Computed values

Q: What does r2SCAN give for an O atom (bonded to 2 Ga and 2 Zn; 3.57 Å from the defect) at interstitial H (charge +1; as a hydroxyl; nearest metals Zn at 2.4 Å, Zn at 2.5 Å, In at 2.7 Å, Ga at 3.5 Å and In at 3.6 Å) in amorphous InGaZnO4 of low density (5.24 g/cm³) (remark: not checked against measurements; a learned potential made the glass; without the cell's charged background, about 0.2 eV higher per unit of positive charge; with the core hole its sign may differ)?
A: The O 1s XPS binding energy shift (initial-state approximation) referenced to the mean of all O sites in the defect-free film is 0.98 eV and the ΔE_B(O 1s, initial state) with respect to the same site in the defect-free cell is 0.23 eV.